Calculated properties

the Rh(hfac)(CO)2/NH3 thermal ALD process for Rh on Rh(211) (doses: 10 Pa for 2 s then 100 Pa for 10 s, with 5 s purges, hfac: hexafluoroacetylacetonate) was studied in a mean-field microkinetic model on optB88-vdW//rev-vdW-DF2 (worse than guessing on published processes) (remark: this model missed its lab check; every site acts as a step edge in the model; the precursor already loosens a ligand as it lands; the model has no sink for the precursor's carbon, so any that stays limits growth; self-limited growth), where its net growth per cycle of rhodium at a deposition temperature of 400 °C equals 2.5 atoms/nm².